Calculations on BaCaCu2Si2 (P-3m1, #164) with hybrid DFT (HSE06) yield a volume per atom of 22.8 Å^3/atom. Calculations on Ag2Ga2TeSe3 (C2, #5) with hybrid DFT (HSE06) yield a volume per atom of 26.5 Å^3/atom. With MS2, we obtain for B2 RhZr a DOS near EF (about ±0.2 eV) of 0.951 states/eV per atom and an average vF of 5.513 10⁵ m/s. Calculations on BaSrAuSb (F-43m) with DFT (PBEsol) yield an orientationally averaged effective hole mass (harmonic average) of 0.237 mₑ, an arithmetic mean of the Voigt and Reuss shear moduli of 20.31 GPa, an isotropic Young's modulus in the Voigt–Reuss–Hill (VRH) scheme of 52.08 GPa, a C11 of 75.35 GPa and a C12 of 22.10 GPa. With DFT (PBEsol), we obtain for VBiO5 (C2/c) (remark: without LO-TO splitting) a highest Γ-point phonon frequency of 881 1/cm. With hybrid DFT (HSE06), we obtain for TiNi2B2 (I4/mmm, #139) (remark: doubtful: it includes the strain energy of another functional's geometry) a heat of formation of -0.56 eV per atom. Calculations on Pd4Sn (P2/m) with HISS (remark: doubtful: it relaxed to a cell whose proportions differ from the given one's by over 8%) yield a volume per atom of 17.3 Å^3/atom. Calculations on V3Cu (Cmmm, #65) (P = 10 GPa) with DFT (PBEsol) (remark: without LO-TO splitting) yield a highest Γ-point phonon frequency of 312 1/cm. With DFT (PBEsol), we obtain for BaCu2Al (R-3m, #166) (+0.75% [0001] uniaxial strain) (remark: without LO-TO splitting) a highest Γ-point phonon frequency of 323 1/cm. Calculations on MgSi (Pnma, #62) with optB86b-vdW yield a volume per atom of 18.9 Å^3/atom. Calculations on zinc(II) selenide (ZnSe) (Fm-3m, #225) (+1% (001) biaxial strain) with DFT (r2SCAN) yield a minimum optical phonon frequency ω_min at the Γ point (imaginary modes negative) of -30.25 1/cm. With DFT (r2SCAN), we obtain for BiSb3S4O4 (Amm2) a heat of formation of -0.76 eV per atom. Calculations on Ca2LaTaO6 (R-3, #148) with GAM yield a minimum optical phonon frequency ω_min at the Γ point (imaginary modes negative) of 100.5 1/cm, a mean high-frequency relative permittivity of 4.356, a long-wavelength index of refraction (isotropic average) of 2.087 and a ne − no of -0.004. With SCAN+rVV10, we obtain for Cs2LiAlCl6 (Fm-3m) (at 1 GPa) a volume per atom of 24.1 Å^3/atom. Calculations on Rb2MnF5Br (I4mm) with DFT (PBEsol) yield a magnetic moment per atom of 0.33 Bohr magnetons per atom. With hybrid DFT (HSE06), we obtain for NbTa2MoB4 (Amm2, #38) a volume per atom of 10.9 Å^3/atom. With r2SCANh, we obtain for LaZrN2I (P21/m, #11) (P = 2 GPa) a calculated band gap Eg of 2.84 eV. With SG4, we obtain for Mo2BGe (P63/mmc, #194) a DOS near EF (about ±0.2 eV) of 0.478 states/eV per atom. Calculations on elpasolite-type Cs2NaAlF6 (-1% (001) biaxial strain) with hybrid DFT (HSE06) yield a calculated density of 4.400 g/cc, an average nearest-neighbor distance of 2.142 Å, a smallest first-neighbour distance of aluminum of 1.835 Å, a longest Al bond length in the first coordination shell of 1.837 Å and a strain along the (001) plane normal of 1.563 %. Calculations on LaAgMgIn4 (P4/mmm, #123) with DFT (r2SCAN) (remark: without LO-TO splitting) yield a highest Γ-point phonon frequency of 199 1/cm. With DFT (PBEsol), we obtain for NaMg2InSe4 (I-42m, #121) a heat of formation of -0.98 eV per atom. Calculations on LaNdRh4Pt6 (Immm) with DFT (PBEsol) yield an avg. distance from Nd to its 18 NNs of 3.297 Å. With BLYP, we obtain for Zn7P (Fm-3m) (on the lattice of Cu7P) a DOS near EF (about ±0.2 eV) of 0.282 states/eV per atom. Calculations on K2TaNbO6 (R3m, #160) with hybrid DFT (HSE06) yield a calculated band gap Eg of 3.18 eV. Experimentally, KTa0.5Nb0.5O3 (alloy) has a band gap of 3.6 eV. Calculations on GeSiC (P3m1, #156) with r2SCAN+SOC yield a DOS near EF (about ±0.2 eV) of 0.173 states/eV per atom. Calculations on Rb3Sc3TeSe5 (Cm, #8) with hybrid DFT (HSE06) yield a calculated band gap Eg of 2.17 eV. With optB86b-vdW, we obtain for MgTiGa6 (P4/mmm, #123) a DOS near EF (about ±0.2 eV) of 0.404 states/eV per atom. Calculations on ZrPt2Cu (I4/mmm) with DFT (r2SCAN) yield a ρ0λ within the basal plane of 17.33 10⁻¹⁶ Ω m² and a c-axis resistivity–mean free path product of 9.321 10⁻¹⁶ Ω m². Calculations on CdFe2SiP (I4mm) with hybrid DFT (HSE06) yield a heat of formation of 0.29 eV per atom. With MACE-MPA-0 (machine-learned potential), we obtain for MgZn3S2Se2 (R3m, #160) a minimum optical phonon frequency ω_min at the Γ point (imaginary modes negative) of -63.54 1/cm. Calculations on Ge6S2Te3Se (Cm, #8) with DFT (r2SCAN) (remark: doubtful: it relaxed to a cell whose proportions differ from the given one's by over 8%; without LO-TO splitting) yield a highest Γ-point phonon frequency of 257 1/cm. With GW (G0W0 from HSE06), we obtain for ScAlO3 (Pm-3m) a calculated band gap Eg of 3.49 eV.